Simulation summary

BaSrTe2O6 [Pm]
functional: DFT-PBEsol
average electron effective mass: 1.64 m_0

Pd5 Sr1 [No. 191], V_Pd⁰ (6-fold site), supercell of 36 atoms
functional: vdW-DF-cx
DOS within ~0.4 eV of E_F: 0.801 states/eV per atom